{"compound": "hexagonal La2O3", "space_group": "P-3m1", "system": "Sb on La's site, net spin 0 μB at charge 0 and 1 μB at charge -1", "method": "r²SCAN", "remark": "one charge is never the lowest (negative U); from an extrapolated curve; such barriers missed their lab check, and real ones can be far lower", "classical capture barrier from the configuration-coordinate curves (electron capture at charge 0) [eV]": 0.33, "Marcus capture barrier (electron capture at charge 0) [eV]": 0.28}
{"compound": "beta-silicon nitride", "space_group": "P63/m", "system": "nitrogen vacancy defect paired with titanium on the silicon site (Vac(N)–Ti(Si)), 3-fold Si-coordinated N site, mean distance 1.73 Å, total magnetic moment 0 μB for q = +3 and 1 μB for q = +2, metastable configuration for q = +3", "method": "HISS", "remark": "one charge is never the lowest (negative U); such barriers missed their lab check, and real ones can be far lower", "classical capture barrier from the configuration-coordinate curves (hole capture at charge +2) [eV]": 0.08, "Marcus capture barrier (hole capture at charge +2) [eV]": 0.03}
{"compound": "wurtzite gallium nitride", "system": "nitrogen vacancy defect paired with manganese on the gallium site (Vac(N)–Mn(Ga)), net magnetization 3 μB (q = +2), 4 μB (q = +1)", "method": "DD-r2SCAN", "remark": "from an extrapolated curve; such barriers missed their lab check, and real ones can be far lower", "classical capture barrier from the configuration-coordinate curves (electron capture at charge +2) [eV]": 1.50, "classical capture barrier from the configuration-coordinate curves (hole capture at charge +1) [eV]": 0.01}
{"compound": "o-hafnium oxide", "space_group": "Pca21", "system": "carbon on the oxygen site (C(O)), 4-fold Hf-coordinated O site, mean distance 2.18 Å, total magnetic moment 0 μB for q = +4 and 1 μB for q = +3, metastable configuration for q = +3", "method": "r²SCAN", "remark": "it has rearranged away from the named sites; from an extrapolated curve; such barriers missed their lab check, and real ones can be far lower", "classical capture barrier from the configuration-coordinate curves (electron capture at charge +4) [eV]": 0.01, "Marcus capture barrier (electron capture at charge +4) [eV]": 0.00, "Marcus capture barrier (hole capture at charge +3) [eV]": 1.10}
{"compound": "zinc-blende GaAs", "space_group": "F-43m", "system": "Ga on As's site next to interstitial H, net spin 0 μB at charge +1 and 1 μB at charge 0", "method": "HSE", "remark": "the spin is unsure; such barriers missed their lab check, and real ones can be far lower", "classical capture barrier from the configuration-coordinate curves (hole capture at charge 0) [eV]": 0.00}
{"compound": "alpha-Al2O3", "space_group": "R-3c", "system": "N on O's site, net spin 0 μB at charge +3 and 1 μB at charge +2", "method": "r²SCAN", "remark": "it has rearranged away from the named sites; one charge would lose its carrier to a band; from an extrapolated curve; such barriers missed their lab check, and real ones can be far lower", "classical capture barrier from the configuration-coordinate curves (electron capture at charge +3) [eV]": 0.40}
{"compound": "4H-SiC", "space_group": "P63mc", "system": "Ga on Si's site next to vanadium (V, which isn't a vacancy) on Si's site, on the hexagonal site of Si and the quasi-cubic site of Si, net spin 0 μB at charge 0 and 1 μB at charge -1", "method": "DD-r2SCAN", "remark": "such barriers missed their lab check, and real ones can be far lower", "classical capture barrier from the configuration-coordinate curves (electron capture at charge 0) [eV]": 1.53, "Marcus capture barrier (electron capture at charge 0) [eV]": 1.48, "classical capture barrier from the configuration-coordinate curves (hole capture at charge -1) [eV]": 1.40, "Marcus capture barrier (hole capture at charge -1) [eV]": 1.22}
{"compound": "alpha-quartz silica", "system": "oxygen self-interstitial paired with phosphorus on the silicon site (O(i)–P(Si)), total magnetization (μB): 0 for q = +1, 1 for q = 0, metastable minimum for q = 0", "method": "HISS", "remark": "a lower electronic state was found; one vibration describes it poorly; such barriers missed their lab check, and real ones can be far lower", "classical capture barrier from the configuration-coordinate curves (hole capture at charge 0) [eV]": 0.17}
{"compound": "w-aluminum nitride", "system": "palladium on the aluminum site (Pd(Al)), net magnetization 2 μB (q = -1), 1 μB (q = -2)", "method": "HISS", "remark": "such barriers missed their lab check, and real ones can be far lower", "classical capture barrier from the configuration-coordinate curves (electron capture at charge -1) [eV]": 1.59, "Marcus capture barrier (electron capture at charge -1) [eV]": 1.41}
{"compound": "HZO (HfZrO4)", "space_group": "Pc", "system": "hydrogen interstitial paired with scandium on the hafnium site (H(i)–Sc(Hf)), net magnetization 0 μB (q = 0), 1 μB (q = -1)", "method": "DD-r2SCAN", "remark": "one charge is never the lowest (negative U); from an extrapolated curve; such barriers missed their lab check, and real ones can be far lower", "classical capture barrier from the configuration-coordinate curves (electron capture at charge 0) [eV]": 0.06, "Marcus capture barrier (electron capture at charge 0) [eV]": 0.08}
{"compound": "diamond-cubic germanium", "system": "indium-vacancy complex (Vac(Ge)–In(Ge)), net magnetization 0 μB (q = -1), 1 μB (q = -2)", "method": "DD-r2SCAN", "remark": "it has rearranged away from the named sites; the spin is unsure; depends on the cell's size; such barriers missed their lab check, and real ones can be far lower", "classical capture barrier from the configuration-coordinate curves (electron capture at charge -1) [eV]": 1.13, "Marcus capture barrier (electron capture at charge -1) [eV]": 1.60, "Marcus capture barrier (hole capture at charge -2) [eV]": 2.20}
{"compound": "rhombohedral lanthanum aluminate", "system": "titanium on the aluminum site (Ti(Al)), net magnetization 0 μB (q = +1), 1 μB (q = 0)", "method": "HSE", "remark": "from an extrapolated curve; such barriers missed their lab check, and real ones can be far lower", "classical capture barrier from the configuration-coordinate curves (electron capture at charge +1) [eV]": 0.04}